With r²SCAN, we obtain for hexagonal Al2FeZr6 in P-62m a mean Bader basin volume (Zr) of 18.5 Å³, a mean Bader basin volume (Fe) of 21.6 Å³ and a mean Bader basin volume (Al) of 25.1 Å³. With r²SCAN, we obtain for Mg14NiCu in Amm2 a mean Bader basin volume (Mg) of 13.7 Å³, a mean Bader basin volume (Ni) of 46.4 Å³ and a mean Bader basin volume (Cu) of 42.2 Å³. With r2SCAN+rVV10, we obtain for monoclinic SbH4PO4F6 in C2/c a mean Bader basin volume (Sb) of 8.1 Å³, a mean Bader basin volume (H) of 1.5 Å³, a mean Bader basin volume (P) of 2.8 Å³, a mean Bader basin volume (O) of 17.0 Å³ and a mean Bader basin volume (F) of 15.3 Å³. Calculations on tetragonal C16H40CuN14 in I4/m with r2SCAN+rVV10 yield a mean Bader basin volume (Cu) of 14.9 Å³, a mean Bader basin volume (C) of 8.9 Å³, a mean Bader basin volume (N) of 13.3 Å³ and a mean Bader basin volume (H) of 5.9 Å³. Calculations on La3Ga2Al3 in Cmcm with r²SCAN yield a mean Bader basin volume (La) of 25.9 Å³, a mean Bader basin volume (Ga) of 31.1 Å³ and a mean Bader basin volume (Al) of 22.8 Å³. Calculations on triclinic Bi2CaB4O10 in P-1 with r²SCAN yield a mean Bader basin volume (Ca) of 12.1 Å³, a mean Bader basin volume (Bi) of 18.8 Å³, a mean Bader basin volume (B) of 1.5 Å³ and a mean Bader basin volume (O) of 14.6 Å³. Calculations on monoclinic lanthanum diphosphide in P21/c with r²SCAN yield a mean Bader basin volume (La) of 21.5 Å³ and a mean Bader basin volume (P) of 23.8 Å³. Calculations on monoclinic V5CaO7 in P21/c with r2SCAN+U yield a mean Bader basin volume (Ca) of 10.7 Å³, a mean Bader basin volume (V) of 8.8 Å³ and a mean Bader basin volume (O) of 11.5 Å³. Calculations on tetragonal Ga2Zn2Ce in I4/mmm with r²SCAN yield a mean Bader basin volume (Ce) of 22.1 Å³, a mean Bader basin volume (Zn) of 17.3 Å³ and a mean Bader basin volume (Ga) of 19.2 Å³. Calculations on orthorhombic Cr6MoV5 in Cmmm with r²SCAN yield a mean Bader basin volume (V) of 11.4 Å³, a mean Bader basin volume (Mo) of 17.1 Å³ and a mean Bader basin volume (Cr) of 13.5 Å³. Calculations on hexagonal InAgY in P-62m with r²SCAN yield a mean Bader basin volume (Y) of 16.9 Å³, a mean Bader basin volume (Ag) of 26.2 Å³ and a mean Bader basin volume (In) of 26.3 Å³. Calculations on tetragonal Al4Pt3Ca2Si in P-4m2 with r²SCAN yield a mean Bader basin volume (Ca) of 13.5 Å³, a mean Bader basin volume (Pt) of 34.7 Å³, a mean Bader basin volume (Al) of 7.7 Å³ and a mean Bader basin volume (Si) of 24.4 Å³. With r²SCAN, we obtain for tetragonal RhCaAs in I4/mmm a mean Bader basin volume (Ca) of 13.8 Å³, a mean Bader basin volume (Rh) of 17.8 Å³ and a mean Bader basin volume (As) of 27.2 Å³. With r²SCAN, we obtain for rhombohedral SnZn2Au4Ca in R-3m a mean Bader basin volume (Ca) of 13.8 Å³, a mean Bader basin volume (Au) of 24.9 Å³, a mean Bader basin volume (Zn) of 14.2 Å³ and a mean Bader basin volume (Sn) of 20.6 Å³. With r2SCAN+U, we obtain for orthorhombic CsCoCl3·2H2O in Pcca a mean Bader basin volume (Cs) of 37.3 Å³, a mean Bader basin volume (Co) of 10.3 Å³, a mean Bader basin volume (O) of 17.6 Å³, a mean Bader basin volume (H) of 2.1 Å³ and a mean Bader basin volume (Cl) of 30.5 Å³. Calculations on orthorhombic CrNbZr in Imma with r²SCAN yield a mean Bader basin volume (Zr) of 16.6 Å³, a mean Bader basin volume (Nb) of 21.2 Å³ and a mean Bader basin volume (Cr) of 17.6 Å³. With r²SCAN, we obtain for monoclinic Al2Mg2BaN4 in Cm a mean Bader basin volume (Ba) of 21.5 Å³, a mean Bader basin volume (Mg) of 5.2 Å³, a mean Bader basin volume (Al) of 4.1 Å³ and a mean Bader basin volume (N) of 18.8 Å³. With r²SCAN, we obtain for LiTaO3 in Pnma a mean Bader basin volume (Li) of 3.3 Å³, a mean Bader basin volume (Ta) of 8.9 Å³ and a mean Bader basin volume (O) of 13.5 Å³. With r2SCAN+rVV10, we obtain for B1 potassium bromide a mean Bader basin volume (K) of 21.9 Å³ and a mean Bader basin volume (Br) of 48.0 Å³. Calculations on UVB4 in Pbam with r²SCAN yield a mean Bader basin volume (U) of 17.1 Å³, a mean Bader basin volume (V) of 9.1 Å³ and a mean Bader basin volume (B) of 8.5 Å³. Calculations on Hf2AuZn2 in P4/mbm with r²SCAN yield a mean Bader basin volume (Hf) of 15.3 Å³, a mean Bader basin volume (Au) of 24.9 Å³ and a mean Bader basin volume (Zn) of 16.0 Å³. Calculations on tetragonal ZnK3H5 in I4/mcm with r²SCAN yield a mean Bader basin volume (K) of 22.0 Å³, a mean Bader basin volume (Zn) of 17.3 Å³ and a mean Bader basin volume (H) of 14.3 Å³. With r²SCAN, we obtain for Chevrel-phase Mo6TlSe8 a mean Bader basin volume (Tl) of 28.0 Å³, a mean Bader basin volume (Mo) of 14.3 Å³ and a mean Bader basin volume (Se) of 27.5 Å³. With r2SCAN+rVV10, we obtain for Li2SnBr6 in R-3 a mean Bader basin volume (Li) of 3.8 Å³, a mean Bader basin volume (Sn) of 14.5 Å³ and a mean Bader basin volume (Br) of 36.1 Å³.